Calculated properties

Fe5SrP3 in Cmcm, No. 63, (001) surface plane / DFT-r2SCAN / vacuum work function: 3.40 eV
Bi2Ag2MgCa in P21/m, No. 11, (10-1) surface plane / r2SCAN+rVV10 / vacuum work function: 3.23 eV
W2Tl2O7 in P-1, No. 2 / DFT-HSE06 / calculated band gap: 4.41 eV
GaMn6SiC2 in Fm-3m, No. 225, (110) surface plane / DFT-r2SCAN / E_surf: 1.68 J m-2
Bi5Ni2ScY2 in I-42d, No. 122 / r2SCAN+rVV10 / density: 9.15 g/cm³ / energy above the lowest-energy combination of other phases: 251 meV atom⁻¹ / energy of cohesion: 3.97 eV atom⁻¹ / total DOS at the Fermi energy: 0.54 per eV per atom
SnAlLiSe4 in I-4, No. 82, (211) surface plane / DFT-r2SCAN / E_surf: 0.51 J m-2
MoFe2O6 in R3m, No. 160 / DFT-HSE06 / volume: 13.7 Å³ per atom
MoK3O5 in I4/m, No. 87 / G0W0 from r2SCAN / lowest direct Eg^QP (G0W0 from r2SCAN): 5.24 eV / energy difference between the lowest direct and fundamental quasiparticle gaps (G₀W₀, r²SCAN starting point): 0.00 eV
Mn2CsSbBr2 in P-1, No. 2 / DFT-r2SCAN / magnetic moment per atom: 0.00 μB per atom
MgFeGe in P4/nmm, j: 0.95, double counting: fixed, bands: r2scan, kelvin: 600 / r2SCAN+DMFT at 600 K with J = 0.95 eV and a fixed double counting / relative DMFT spectral weight of the magnetic ions at the poorer gap edge (taken as 0 for no gap or a gap set by a wide band): 0.00 %
TeO3 in R-3c, No. 167 / DFT-r2SCAN / electronic contribution to the dielectric constant from r2SCAN: 4.54
GaMg2LaO5 in P1, No. 1 / DFT-r2SCAN / density: 5.63 g/cm³ / energy of cohesion: 5.62 eV atom⁻¹
NiCrY2Si4 in Pmmn, No. 59, (012) surface plane / DFT-r2SCAN / E_surf: 1.59 J m-2
cassiterite (SnO2), (100) surface plane / r2SCAN+rVV10 / VBM depth below vacuum: 8.45 eV; vs measured: SnO2 (P42/mnm): ionisation energy 7.9 eV
Y3Al3V2O12 in Ia-3d / a test of r2SCAN+U's magnetic order (no splitting calculated) (remark: not an altermagnet) / average altermagnetic spin splitting (HSE06): 0.000 eV
Nb2Mn3Be in P63/mmc, (11-22) surface / DFT-r2SCAN / vacuum work function: 4.01 eV